Calculated properties

With DFT-PBE, we obtain for Lu₂CoRu₅B₄ (#65) a computed energy gap of 0.0 eV.

Calculations on CdIn₂GeO₆ (#187) (4 GPa) with DFT-PBE yield a computed energy gap of 0.0 eV.

With GW (G0W0@PBE), we obtain for α-cristobalite-like carbon dioxide (#92) (-3.6% equibiaxial strain in (001)) a computed energy gap of 9.7 eV.

Calculations on hafnium silicate (HfSiO₄) (#216) with GW (G0W0@PBE) yield a computed energy gap of 7.0 eV. As measured, HfSiO4 (amorphous) has a band gap of 6.0 eV.

Calculations on anatase titanium dioxide (+1% equibiaxial strain in (001)) with GW (G0W0@PBE) yield a computed energy gap of 3.5 eV. Measurements on unstrained TiO2 (anatase, I41/amd) find a band gap of 3.2 eV (bulk value).

With DFT (LDA), we obtain for PbTe (Fm-3m) a computed energy gap of 0.6 eV. Measurements on it find a band gap of 0.31 eV (rock salt, 300 K).

With RPBE, we obtain for Ga₃PSb₂ (#119) a computed energy gap of 0.0 eV.

Calculations on YPt₂SnP (#129) with DFT-r2SCAN yield a computed energy gap of 0.0 eV.

With rev-vdW-DF2, we obtain for ordered In₀.₇₅Ga₀.₂₅Se (#156) (+1% equibiaxial strain in (0001)) (remark: doubtful: the gap is so narrow that the bands may be crossed or inverted) a computed energy gap of 0.1 eV.

Calculations on InB₂P₃ (#42) with HSEsol yield a computed energy gap of 0.0 eV.

Calculations on zinc-blende HgSe (F-43m) with DFT-PBE yield a computed energy gap of 0.0 eV. Experiment gives it a band gap of 0.0 eV (zero-gap material).

Calculations on MgCdZn₄O₆ (#10) ((001) in-plane biaxial strain of +1.6%, no out-of-plane cell relaxation) with DFT-r2SCAN yield a computed energy gap of 1.1 eV.

Calculations on Ga4Al2P5As (Cm) with HSE06@PBE yield a computed energy gap of 2.2 eV.

With HSE06@PBE, we obtain for rock-salt strontium oxide (#225) (6 GPa) a computed energy gap of 5.0 eV. As measured, SrO (Fm-3m) at ambient pressure has a band gap of 5.8 eV.

With DFT-PBEsol, we obtain for BaGe (Cmcm) (+2% uniaxial strain along [001]) a computed energy gap of 0.0 eV.

With DFT-PBE, we obtain for strontium hydride fluoride (SrHF) (#216) (-0.75% equibiaxial strain in (001)) a computed energy gap of 4.5 eV.

Calculations on AlBN₂ (#8) (-0.8% equibiaxial strain in (100)) with HSE06@PBE yield a computed energy gap of 4.5 eV.

With DFT (LDA), we obtain for WMoSe₂Te₂ (#187) (+1% equibiaxial strain in (0001)) a computed energy gap of 0.3 eV.

With HSE06@PBE, we obtain for aluminum phosphide (AlP) (#166) (at the lattice parameters of GaP) a computed energy gap of 1.2 eV. When unstrained AlP (F-43m) is measured, the band gap is 2.45 eV (300 K).

Calculations on NaCrP₂S₇ (#5) with DFT-HSE06 yield a computed energy gap of 2.8 eV.

Calculations on ordered Ni₂Ge₀.₅Si₀.₅ (#31) with DFT-PBE yield a computed energy gap of 0.0 eV.

With DFT-PBE, we obtain for a 2D form of MoSSe (biaxial in-plane strain ε = -1%) a computed energy gap of 1.7 eV.

Calculations on ZnWO4 (I41/a) with HSE06@PBE yield a computed energy gap of 3.8 eV.

Calculations on ordered Ge₀.₂₅Si₀.₇₅ (#115) (+3.6% equibiaxial strain in (100)) with GFN1-xTB (tight binding) (remark: doubtful: so small a gap may close between the k-points) yield a computed energy gap of 0.0 eV.

With GW (G0W0@LDA), we obtain for ordered Sn₀.₅Si₀.₅O₂ (#65) (at the lattice parameters of GeSiO₄) a computed energy gap of 6.6 eV.

Calculations on a 2D form of PbHgSe₂ (biaxial in-plane strain ε = +1.5%) with HSE03 yield a computed energy gap of 0.6 eV.

Calculations on ordered Sc₀.₅In₀.₅N (#12) (-2.25% equibiaxial strain in (001)) with DFT-PBEsol yield a computed energy gap of 1.4 eV.

Calculations on MoSTe (#160) with HSE06@PBE yield a computed energy gap of 0.9 eV.

With HSE06@PBE, we obtain for monoclinic hafnium oxide a computed energy gap of 5.9 eV. In experiments on it, the band gap is 5.8 eV (monoclinic).

Calculations on In₃P₂Sb (#20) with DFT-PBE yield a computed energy gap of 0.0 eV.

Calculations on titanium trialuminide (TiAl₃) (#139) (at the lattice parameters of ZrAl₃) with DFT-PBEsol yield a computed energy gap of 0.0 eV. When unstrained TiAl3 (phase not stated) is measured, the band gap is 0 eV (metallic, no gap).

Calculations on MgO (P4/mmm) with DFT-HSE06 yield a computed energy gap of 3.3 eV. In experiments on MgO (rock salt, Fm-3m), the band gap is 7.7 eV.